aqueous conversion of [Cd(C2H7NO)(H2O)4]²⁺ (octahedral, singlet, ligand bound by 1 alcohol OH and 1 amine N, protonated at coordinated alcohol O) to [Cd(C2H7NO)(H2O)5]²⁺ (octahedral, singlet, ligand bound by 1 amine N, protonated at alcohol O), balanced by liquid water; ligand, in any protonation state: ethanolamine
functional: r2SCAN-D4/SMD//B3LYP-D4 with no outer waters
remark: not checked against measurements
standard ΔG at 25 °C: 12.9 kJ/mol

aqueous conversion of [Zr(C2O4)(H2O)6]²⁺ (dodecahedral, singlet, ligand bound by 2 carboxyl O) to [Zr(C2HO4)(OH)(H2O)4]²⁺ (pentagonal bipyramidal, singlet, ligand bound by 2 carboxyl O, protonated at carboxyl O), balanced by liquid water; ligand, in any protonation state: oxalate
functional: ωB97M-V/SMD//B3LYP-D4 with no outer waters
remark: not checked against measurements
standard ΔG at 25 °C: 25.1 kJ/mol

aqueous conversion of [Zn(NO3)2(H2O)4] (octahedral, singlet, ligand bound by 2 O) to [Zn(NO3)2(H2O)3] (octahedral, singlet, ligand bound by 3 O), balanced by liquid water; ligand, in any protonation state: nitrate
functional: LC-ωPBE-D3(BJ)/SMD//B3LYP-D4 with no outer waters
remark: not checked against measurements
standard ΔG at 25 °C: -3.4 kJ/mol

aqueous conversion of [Sn(H2PO4)(H2O)4]⁺ (square pyramidal, singlet, ligand bound by 1 phosphoryl O, protonated at phosphoryl O ×2) to [Sn(H2PO4)(H2O)3]⁺ (seesaw, singlet, ligand bound by 1 phosphoryl O, protonated at phosphoryl O ×2), balanced by liquid water; ligand, in any protonation state: phosphate
functional: ωB97M-V/SMD//B3LYP-D4 with 12 explicit outer waters and a learned potential's vibrations
remark: not checked against measurements; unsure by about 10 kJ/mol
standard ΔG at 25 °C: 10.0 kJ/mol